compound, symmetry, case, method, remark, result
HF2⁻ attack on a ScF2(H2O)-OSc(OH)2(H2O) cluster representing Sc2O3 with Sc–O bond rupture in aqueous medium, -, "3 additional explicit water molecules, 1 M etchant, pathway in which the metal first binds the incoming group", B3LYP-D4/C-PCM, "this method missed its lab check; the metal has fewer neighbors than in many solids, so may react far more easily than its film; the metal may hold too few waters; ωB97M-V's barriers on metals are below measured ones; forms with a further bridge, which can be much lower, were left out", Gibbs free energy increase at 25 °C between the two points that define the ωB97M-V barrier 30.1 kJ/mol
"gallium zinc oxide (amorphous, 5 Ga per 1 Zn)", -, "O atom (bonded to 3 Ga at 1.85 to 2.02 Å), defect-free quenched configuration #7", HSE06 on r²SCAN geometries, such values missed their lab check; a learned potential made the glass, ¹⁷O quadrupole coupling C_Q (eQV_zz/h) 6.83 MHz
"vacancy-compensated Eu-doped HfO2 in the antipolar Pbca structure, 6.25% Eu on cation sites, 1.56% V_O on O sites", -, "0 GPa, Hf30Eu2O63 quasirandom supercell, single configuration", DFT-LDA, not checked against measurements, "pseudocubic lattice parameter, shortest axis 4.986 Å; intermediate axis length of the pseudocubic unit cell 5.030 Å; max(apc, bpc, cpc) 5.194 Å"
amorphous Ga-Zn oxide (Ga:Zn = 1:2), -, "Zn atom (bonded to 4 O; 3.07 Å from the defect) at an O vacancy with one H 2.4 Å away (charge -1; as H on metal; the missing O was bonded to 1 Ga and 3 Zn; the metals nearest to the vacant site are Zn at 1.6 Å, Ga at 1.8 Å, Zn at 2.0 Å, Zn at 2.5 Å and Zn at 3.5 Å)", LAK on r²SCAN geometries, "such values missed their lab check; a learned potential made the glass; metals trap two of the electrons, and in HSE06 such forms are almost never as stable as charge +1", ⁶⁷Zn NQCC (C_Q) -24.0 MHz
α-AlF3(01-12) with one extra AlF3 formula unit, -, "ligand transfer F* + Zn(CH3)2 → CH3* + ZnF(CH3), which hands CH3 to the added Al atom (originally bonded to 5 F), 1.92 nm² supercell", rev-vdW-DF2//r²SCAN+rVV10, r2SCAN+rVV10 missed its lab check on barriers, "reaction barrier with respect to the adsorbed reactant 1.19 eV; relative energy of the transition state, with the separated reactants as zero 0.52 eV; ETS − E_products(ads) 1.21 eV"
amorphous InGaZnO4 with a surface OH density of 6.9 nm⁻², -, "band of the symmetric Sn-C stretch of CH3 bonded to Sn (one mode per cell) at the reacting site after the step O-SnMe3* + H2O → O-SnMe2(OH)* + CH4 (earlier: SnMe4 binds at O-H and loses Me as CH4), 1.2 nm² surface cell", GGA-PBEsol, "not checked against measurements; one small patch, and a learned potential made the glass; another conformer than in r2SCAN+rVV10; the product may have lower forms; rough, from few k-points", in-plane IR intensity per cell (x + y) 2.0 km/mol
solid Os(C11H18)(cod) (C11H18 has SMILES C=C(CC(C)=C([CH2-])C)[C-](C)C), -, "molecular crystal, P21/c symmetry, primitive-cell Z = 4, hypothetical structure with the Ru analogue as template", rev-vdW-DF2, this method missed its lab check on differences between like compounds; this functional's sublimation energies depend on the pseudopotentials, "static-lattice sublimation energy 126.7 kJ/mol; enthalpy of sublimation at 298 K, estimated as the static sublimation energy minus 2RT 121.8 kJ/mol; energy required to separate the crystal into isolated molecules frozen at their crystal geometry 127.7 kJ/mol; conformational energy change from the in-crystal to the relaxed gas-phase geometry -0.9 kJ/mol"
amorphous phase of SrTiO3, -, "reaction Ti-O + NH3 → Ti-NH2 + H-O of one molecule with one Ti-O bond, at one 1.98 Å bond picked for a low transition state and for a low product, with the attacked Ti bonded to 5 O, and the leaving O to 3 Ti and 1 Sr at angles of 96°, 107° and 156° to the bond", rev-vdW-DF2 on r²SCAN+rVV10 geometries, not checked against measurements; a learned potential made the glass; other bonds change too; the search is unsure in glasses with a metal, initial-state energy (molecule next to the bond) referenced to the free gas and the bare glass 0.12 eV
protonolysis reaction TaI5(g) + PH3(g) → Ta(PH2)I4(g) + HI(g), -, -, CCSD(T)//ωB97X-D3(BJ), "the same calculation in ωB97M-V missed its lab check on activation energies; the saddle lies below the separated products; its basis overbinds saddles with such heavy atoms, so the barrier is probably too low", activation enthalpy ΔH‡ at 298 K for the singlet pathway from isolated reactants 63.3 kJ/mol
wurtzite AlN, P63mc, "Co on Al's site, charge +1, spin 5/2, about C3v symmetry, nucleus: Co with 4 N at 1.90 Å, part of the defect and with the most spin", HSE, -, spin-up minus spin-down electron count in the atom's Voronoi cell 3.170 electrons; PAW-sphere s spin population of the atom -0.008 electrons; site-projected net spin of p character (PAW sphere) 0.139 electrons; Nd↑ − Nd↓ in the atom's PAW sphere 3.017 electrons
aqueous oxidation of the Si-H bond of Si(SiH3)(NH2)(OH)-H (a cluster model of silicon with nitrogen) by HO2⁻, -, "with 3 extra water molecules treated explicitly, 1 mol L⁻¹ etchant, oxidation via a multistep mechanism", B3LYP-D4/C-PCM, "this method missed its lab check; probably overstates the barrier, as another protonated group would leave first; B3LYP-D4 and ωB97M-V disagree, so the saddle may be misplaced", Gibbs free energy increase at 25 °C between the two points that define the ωB97M-V barrier 27.5 kJ/mol
corundum (Al2O3), -, "Ca replacing Al complexed with an O monovacancy, lowest formation energy configuration for each q", HSE, not checked against measurements, "Ω_rel for q = -1 with EF at the valence-band maximum 9.7 Å³; relaxation volume at charge -1, Fermi level at the bottom of the conduction band 1.4 Å³; change in formation energy per unit tensile biaxial strain in the (001) plane for charge state -1 with the Fermi level at the valence band maximum -388 meV/%; strain derivative of the defect formation energy for uniaxial stress along [100] (tensile strain positive), charge state -1, EF at the VBM, minimum over defect orientations -138 meV/%; formation energy change per unit tensile strain under [100] uniaxial stress, highest value over orientations, q = -1, EF at the valence band maximum -132 meV/%"
3-atom titanium nucleus on the clean RuAl(110) surface, -, "putative global minimum, unreacted with the surface", GGA-PBEsol, the same calculation in r2SCAN+rVV10 missed its lab check, "average adatom–adatom binding energy per atom of the cluster, isolated-adatom reference (positive = attractive) -0.23 eV; energy required to detach a single atom from the cluster onto the bare surface as an isolated adatom -0.46 eV; excess energy per atom relative to the bulk metal -0.52 eV; mean adsorption energy per atom relative to free atoms (positive = exothermic) 6.34 eV"
zinc blende ZnS, -, Pb replacing Zn, r²SCAN, -, Bader charge on Pb for defect charge state q = +2 1.27 e; Bader charge on Pb for defect charge state q = +1 1.11 e; Bader charge on Pb for defect charge state q = 0 1.00 e
hydroxylated monoclinic HfO2(001) slab carrying 7.6 bridging OH groups per square nanometer, -, "band of the O-H stretch of OH bonded to two Hf (the higher in wavenumber of 2 such; one mode per cell) at the reacting site after the step O-H* + O-MoO2Cl* → (O)2MoO2* + HCl (earlier: MoO2Cl2 binds at O-H and loses Cl as HCl), 1.1 nm² surface cell", r²SCAN+rVV10, the product may have lower forms, average length of the bonds undergoing the stretching vibration 0.959 Å; Cartesian IFC between the bonded atoms in the bond direction 50.4 eV/Å²
near-interface O vacancy in HfO2/GaAs(110), -, "2.0 Å into the amorphous HfO2 from interface 1, the upper (110) face of GaAs against HfO2, at a site bonded to 3 Hf, Fermi level at the VBM of GaAs, against O2 molecules", r²SCAN, one site in one model; not checked against measurements, E_form(q = +1) 6.18 eV; E_form(q = 0) 6.51 eV; E_form(q = -1) 7.73 eV; E_form(q = -2) 8.34 eV